Computed values

KSePTe (space group Cc)
functional: PBEsol
S-wave velocity of the polycrystalline material: 0.984 km/s
Debye temperature from elastic constants: 100.2 K

Cs2AuI (space group Cmcm)
functional: PBEsol
S-wave velocity of the polycrystalline material: 1.013 km/s
Debye temperature from elastic constants: 92.97 K

Cd5MgS4Se2 (space group Pmm2)
functional: PBEsol
S-wave velocity of the polycrystalline material: 1.879 km/s
Debye temperature from elastic constants: 214.3 K

Ra4S3O (space group C2/m)
functional: PBEsol
S-wave velocity of the polycrystalline material: 1.573 km/s
Debye temperature from elastic constants: 167.7 K
hole effective mass mh* harmonically averaged over directions: 0.460 mₑ

Mn6InGaC2 (space group Fm-3m)
functional: PET-OMat-S (machine-learned potential)
S-wave velocity of the polycrystalline material: 2.961 km/s
Debye temperature from elastic constants: 434.4 K

Ba2Sr2O3 (space group Cmm2)
functional: MACE-MPA-0+D3(BJ) (machine-learned potential)
S-wave velocity of the polycrystalline material: 1.475 km/s
Debye temperature from elastic constants: 160.9 K

Ag3Au5 (space group Amm2)
functional: EAM (force field)
S-wave velocity of the polycrystalline material: 1.425 km/s
Debye temperature from elastic constants: 187.2 K

In2GaNAs2 (space group Imm2)
functional: PBEsol
S-wave velocity of the polycrystalline material: 2.356 km/s
Debye temperature from elastic constants: 282.7 K

Ba5Sr3Au4 (space group Cm)
functional: PBEsol
S-wave velocity of the polycrystalline material: 1.088 km/s
Debye temperature from elastic constants: 102.2 K

Mg3HfTi2Ir3Al3 (space group Imm2)
functional: PBEsol
S-wave velocity of the polycrystalline material: 2.844 km/s
Debye temperature from elastic constants: 380.9 K

Zn2Cd2Se2TeS (space group P1)
functional: PBEsol
S-wave velocity of the polycrystalline material: 1.956 km/s
Debye temperature from elastic constants: 221.9 K

Co2Cu2Al (space group I4/mmm)
functional: r2SCAN
remark: doubtful: it relaxed to a cell whose proportions differ from the given one's by over 8%
S-wave velocity of the polycrystalline material: 2.815 km/s
Debye temperature from elastic constants: 413.6 K